{"compound": "BaGd2O4", "space_group": "Pnma", "system": "(100) surface", "method": "r²SCAN", "surface energy σ [J m⁻²]": 0.93}
{"compound": "Mn7Ni8Al5", "space_group": "P4/mmm", "system": "(113) surface", "method": "r²SCAN", "surface energy σ [J m⁻²]": 1.98}
{"compound": "LiNa14", "space_group": "No. 136", "system": "(1 1 1) face", "method": "r²SCAN", "surface energy σ [J m⁻²]": 0.25}
{"compound": "W6SrO12", "space_group": "No. 148", "system": "(10-11) face", "method": "r²SCAN", "surface energy σ [J m⁻²]": 0.79}
{"compound": "AlFe2", "space_group": "No. 164", "system": "(11-20) face", "method": "r²SCAN", "surface energy σ [J m⁻²]": 2.25}
{"compound": "Nb5Ti14O4N17", "space_group": "No. 156", "system": "(0001) face", "method": "r²SCAN", "surface energy σ [J m⁻²]": 0.04}
{"compound": "TiAlN2", "space_group": "No. 123", "system": "(0 0 1) face", "method": "r²SCAN", "surface energy σ [J m⁻²]": 1.45}
{"compound": "L21 GaTaCo2", "system": "(1 1 0) face", "method": "r²SCAN", "surface energy σ [J m⁻²]": 2.59}
{"compound": "W3KTe3", "space_group": "No. 176", "system": "(32-50) face", "method": "r2SCAN+rVV10", "surface energy σ [J m⁻²]": 0.33}
{"compound": "SnSr3O", "space_group": "No. 194", "system": "(10-11) face", "method": "r²SCAN", "remark": "may be polar", "surface energy σ [J m⁻²]": 0.74}
{"compound": "Sb3SeS3", "space_group": "No. 2", "system": "(1 0 0) face", "method": "r2SCAN+D4", "remark": "perhaps lowered by a distortion", "surface energy σ [J m⁻²]": 0.16}
{"compound": "SnIn3Pd2", "space_group": "No. 224", "system": "(1 1 0) face", "method": "r²SCAN", "surface energy σ [J m⁻²]": 0.86}
{"compound": "AlCuCa", "space_group": "No. 74", "system": "(1 0 3) face", "method": "r²SCAN", "surface energy σ [J m⁻²]": 0.94}
{"compound": "La3CSb", "space_group": "No. 221", "system": "(2 1 0) face", "method": "r2SCAN+rVV10", "surface energy σ [J m⁻²]": 0.94}
{"compound": "ZnAgYAs2", "space_group": "No. 156", "system": "(11-20) face", "method": "r²SCAN", "surface energy σ [J m⁻²]": 0.81}
{"compound": "Al8Zr3C8S2", "space_group": "No. 164", "system": "(0001) face", "method": "r²SCAN", "surface energy σ [J m⁻²]": 0.03}
{"compound": "KNbTe2", "space_group": "R3m", "system": "(10-14) surface", "method": "r2SCAN+rVV10", "remark": "may be polar", "surface energy σ [J m⁻²]": 0.56}
{"compound": "WBeN2", "space_group": "No. 186", "system": "(0001) face", "method": "r2SCAN+rVV10", "remark": "may be polar", "surface energy σ [J m⁻²]": 2.67}
{"compound": "TaHfLuN4", "space_group": "No. 4", "system": "(1 0 1) face", "method": "r²SCAN", "surface energy σ [J m⁻²]": 1.58}
{"compound": "YB2C", "space_group": "Pbam", "system": "(001) surface", "method": "r²SCAN", "surface energy σ [J m⁻²]": 2.21}
{"compound": "inverse spinel Ga2CuO4", "space_group": "No. 74", "system": "(0 0 1) face", "method": "r²SCAN", "remark": "may be polar", "surface energy σ [J m⁻²]": 1.52}
{"compound": "Mo2NbTe5I", "space_group": "No. 59", "system": "(0 1 0) face", "method": "r²SCAN", "surface energy σ [J m⁻²]": 0.05}
{"compound": "Hf5Ge3B", "space_group": "No. 193", "system": "(11-20) face", "method": "r²SCAN", "surface energy σ [J m⁻²]": 1.95}
{"compound": "AlCoAcLaO6", "space_group": "No. 216", "system": "(1 1 0) face, NM calculation", "method": "r²SCAN", "surface energy σ [J m⁻²]": 1.66}